First-principles data

Compound; System; Functional; Remark; Result
Be_Ti substitutional defect in amorphous TiN; averaged over the different sites; r²SCAN; "not checked against measurements; a learned potential made the glass; only 2 sites gave a value; sites were chosen for an easy hop of the host's atom"; energy gained on bringing a Ti vacancy from far away to a neighbouring site -0.13 eV
Ge_Ti substitutional defect in amorphous Ti38B25N37; averaged over the different sites; r²SCAN; "not checked against measurements; a learned potential made the glass; some hops don't start from their lowest state; sites were chosen for an easy hop of the host's atom"; energy gained on bringing a Ti vacancy from far away to a neighbouring site 0.26 eV
Si_Ti substitutional defect in amorphous Ti42Si8N50; averaged over the different sites; r²SCAN; "not checked against measurements; a learned potential made the glass; only 2 sites gave a value; sites were chosen for an easy hop of the host's atom"; "energy gained on bringing a Ti vacancy from far away to a neighbouring site 0.56 eV; ΔQ relative to Ti self-diffusion (ΔEm − Eb, vacancy mechanism, Eb > 0 for attraction) 0.06 eV"
Pt_Ti substitutional defect in amorphous Ti42C17N41; averaged over the different sites; r²SCAN; "not checked against measurements; a learned potential made the glass; some hops differ from the host atom's; only 2 sites gave a value; sites were chosen for an easy hop of the host's atom"; "energy gained on bringing a Ti vacancy from far away to a neighbouring site 0.50 eV; ΔQ relative to Ti self-diffusion (ΔEm − Eb, vacancy mechanism, Eb > 0 for attraction) -0.62 eV"
Au on Ti's site in amorphous TiN; mean over sites; RPBE on r2SCAN geometries; "not checked against measurements; a learned potential made the glass; some hops differ from the host atom's; some hops don't start from their lowest state; only 2 sites gave a value; sites were chosen for an easy hop of the host's atom"; energy gained on bringing a Ti vacancy from far away to a neighbouring site -0.08 eV
Be_Ti substitutional defect in amorphous Ti42Si8N50; averaged over the different sites; r²SCAN; "not checked against measurements; a learned potential made the glass; only 2 sites gave a value; sites were chosen for an easy hop of the host's atom"; "energy gained on bringing a Ti vacancy from far away to a neighbouring site -0.01 eV; migration barrier into a neighboring Ti vacancy 0.42 eV"